| formula | symmetry | functional | magnetization [T] |
|---|---|---|---|
| SrAg2InF8 | P-1 | r²SCAN | 0.068 |